Computed values

PBEsol run on Sc4AsSb3 in Cmmm, Ge substituting for As, 1 in 4 finished: average DOS within approximately ±0.4 eV of the Fermi level = 0.233 states/eV per atom
MACE-MPA-0+D3(BJ) (machine-learned potential) run on rhombohedral Pb2In3GaO8 in No. 166 finished: isotropic aggregate VS = 1.979 km s⁻¹, Debye temperature derived from elastic moduli = 271.2 K
PET-OMAD-S (machine-learned potential) run on LaPtAuAl2 in P4/nmm, (100) surface, 8.7 Å film finished: surface energy = 1.13 J/m2
r2SCAN run on tetragonal Y2AgGa9 in No. 123 finished: cell parameter a = 4.211 Å, c = 12.62 Å
LDA run on H3SeBr in R3m (remark: doubtful: it relaxed to a cell whose proportions differ from the given one's by over 8%) finished: incompressibility = 22 GPa
PBEsol run on orthorhombic BaTeSe in No. 44, neutral Se-on-Te antisite defect (SeTe) (4-fold site), supercell of 36 atoms (remark: doubtful: it relaxed to a cell whose proportions differ from the given one's by over 8%) finished: average DOS within approximately ±0.4 eV of the Fermi level = 0.166 states/eV per atom
r2SCAN run on tetragonal AgIn2Ga9 in No. 123, neutral Ga vacancy (VGa) (site 2 of 4), supercell of 24 atoms finished: mean outward NN displacement Δr around the defect = -0.074 Å, largest host-atom relaxation distance = 0.519 Å
PBEsol+U run on monoclinic TiRuO3(001) surface in No. 11, 13.4-Å-thick slab finished: EA = 4.32 eV